Calculated properties

C diffusion along the coincidence interface of Rh(111) with bcc Ta(110) (matched at 6:5 surface cells, rotated by 19.5°, Ta strained by -0.4% and -2.4%) was studied in r2SCAN (remark: this method missed its lab check; an idealized interface; the defect probably lies lower away from the interface), where its migration barrier of the interstitial C (along [-101]) equals 0.90 eV and its migration barrier of the interstitial C (along [1-21]) equals 0.90 eV.